DFT results

Calculations on a (001)-oriented surface of TaW (P-1) (9.1 Å film) with PET-OMat-S (machine-learned potential) yield a surface formation energy of 2.55 J m⁻².
Calculations on B₈P₂As₂Bi₃Sb (Pm) with mBEEF yield a harmonic average of the effective mass of holes over crystal directions of 0.226 mₑ.
With r²SCAN+D3(BJ)+SOC, we obtain for a (110)-oriented surface of V₂MoAu (P4/mmm) (8.8 Å film) a vacuum work function of 4.72 eV.
With MACE-MPA-0 (machine-learned potential), we obtain for BaPdNiGa (R3m) a B0 of 50 GPa.